Computed values

a-InGaZnO₄ (cooling rate 270 K/ps), In atom (bonded to 7 O at 2.14 to 2.36 Å), defect-free, quenched sample 4
functional: DFT-r2SCAN
remark: such values missed their lab check, which had only other elements; a learned potential made the glass; the sign means little, as η is near 1
nuclear quadrupole interaction constant C_Q(¹¹⁵In): 104 MHz
quadrupolar asymmetry parameter η_Q: 0.94

Be-substituted polar orthorhombic ZrO₂ with Be on 3.12% of cation sites and 1.56% of the O sites vacant to compensate it, (111) film at +2% biaxial strain, one quasi-random Zr31BeO63 cell
functional: DFT-PBEsol
remark: not checked against measurements
lattice parameter a: 5.297 Å
b-axis length: 5.111 Å
c lattice parameter: 5.086 Å

wurtzite BeO (P6₃mc), Zn_Be defect, neutral, 1e20 defects/cm³, averaged over directions
functional: PBEsol (partly with r2SCAN force constants) + T-matrix and Boltzmann transport
remark: the same calculation in r2SCAN missed its lab check
lattice thermal conductivity at 300 K with a boundary scattering length of 20 nm: 45.5 W m⁻¹ K⁻¹
lattice thermal conductivity at 300 K with a boundary scattering length of 100 nm: 97.9 W m⁻¹ K⁻¹
lattice thermal conductivity at 300 K with a boundary scattering length of 1000 nm: 146 W m⁻¹ K⁻¹

clean (111) surface of copper, C atom (bonded to 2 H and 2 C; one of 2 alike) of intact adsorbed BuSH, coverage 1.14 per nm²
functional: r2SCAN ΔSCF on r2SCAN+rVV10 geometries
remark: not checked against measurements; the hole is probably overscreened in this small cell
core-level C 1s binding-energy shift (relative to C bonded to 2 H and 2 C in gaseous BuSH, 1.52 and 1.53 Å from its heavy neighbours, after adding the adsorbate-free surface's work function): -0.86 eV
final-state (screening) part of the C 1s shift (relative to C bonded to 2 H and 2 C in gaseous BuSH, 1.52 and 1.53 Å from its heavy neighbours, after adding the adsorbate-free surface's work function): -1.82 eV